crystal & case & functional & remark & result \\
\hline
GaN (space group P63mc) doped with 2.7×10²¹ cm⁻³ Ge (6.25% of the N sublattice) & periodic neutral impurities, r2SCAN lattice of the undoped host, spin-orbit coupling neglected & LAK on r²SCAN geometries & not checked against measurements; the valence band edge is ill-defined & calculated mean energy of the third-lowest majority-spin impurity band in the gap (above the valence band edge) 1.38 eV; calculated bottom of the third-lowest majority-spin impurity band in the gap (above the valence band edge) 0.75 eV; calculated top of the third-lowest majority-spin impurity band in the gap (above the valence band edge) 1.93 eV; filling of the third-lowest majority-spin impurity band in the gap 81 %; share on Ge of the third-lowest majority-spin impurity band in the gap 33 %; share on Ge's neighbors of the third-lowest majority-spin impurity band in the gap 29 % \\
GaN (space group P63mc) doped with 2.7×10²¹ cm⁻³ Si (6.25% of the N sublattice) & periodic neutral impurities, r2SCAN lattice of the undoped host, spin-orbit coupling neglected & HSE06 on r²SCAN geometries & not checked against measurements; the valence band edge is ill-defined & calculated mean energy of the third-lowest majority-spin impurity band in the gap (above the valence band edge) 1.35 eV; calculated bottom of the third-lowest majority-spin impurity band in the gap (above the valence band edge) 0.73 eV; calculated top of the third-lowest majority-spin impurity band in the gap (above the valence band edge) 1.88 eV; filling of the third-lowest majority-spin impurity band in the gap 94 %; share on Si of the third-lowest majority-spin impurity band in the gap 26 %; share on Si's neighbors of the third-lowest majority-spin impurity band in the gap 31 % \\